Computed values

reaction CH₃CH* + O* → CH₂CH* + OH* on the Cu(111) surface; harmonic transition-state theory on r2SCAN+rVV10//rev-vdW-DF2 (remark: the same calculation in rev-vdW-DF2 missed its lab check on barriers); log10 of the forward rate constant in s⁻¹ at 200 °C, per site at unit coverages 5.7; log10 of the forward rate constant in s⁻¹ at 300 °C, per site at unit coverages 6.9; log10 of the forward rate constant in s⁻¹ at 400 °C, per site at unit coverages 7.8; base-10 logarithm of the per-site reverse rate constant in s⁻¹ at 300 °C and unit coverages 2.2
a-HfO₂ (6.7 OH/nm²), C atom (bonded to 3 H and S) of intact adsorbed MeSH, coverage 0.84 per nm²; r2SCAN ΔSCF on r2SCAN+rVV10 geometries (remark: its lab check passed, but had no case like this; one small patch, and a learned potential made the glass); C 1s core-level binding energy (CLBE, from the surface's pre-adsorption vacuum level, aligned to one measured peak) 290.39 eV
In–O bond cleavage in In(OH)₂(H₂O)-OIn(OH)₂(H₂O) (a cluster model of In₂O₃) by HF₂⁻ in aqueous solution, 3 further explicit waters, etchant at 1 mol/L, a path on which the metal first binds the new group; ωB97M-V/C-PCM//B3LYP-D4 (remark: this method missed its lab check; the metal has fewer neighbors than in many solids, so may react far more easily than its film; the metal may hold too few waters; ωB97M-V's barriers on metals are below measured ones; forms with a further bridge, which can be much lower, were left out); ΔG‡(25 °C, largest rise from reactants or any earlier minimum) 42.3 kJ/mol; lg(k/s⁻¹) per bond from Eyring theory at 25 °C and c(etchant) = 1 mol/L 5.4
α-quartz SiO2(10-10) with 7.6 vicinal silanols per nm², recoil ejection of H from the surface, kick along the outward normal to the H atom, which has 1 H-O bond to the surface and is outermost, 1.31 nm² cell at 0 K, one trajectory after a recoil of 7.694 eV; r2SCAN molecular dynamics; magnetization integrated over the atomic spheres of the H at 1.42 fs 0.00 μB; magnetization integrated over the atomic spheres of the H at 3 fs 0.00 μB; magnetization integrated over the atomic spheres of the H at 4.98 fs 0.00 μB; magnetization integrated over the atomic spheres of the H at 8.35 fs 0.30 μB; magnetization integrated over the atomic spheres of the H at 13.93 fs 0.36 μB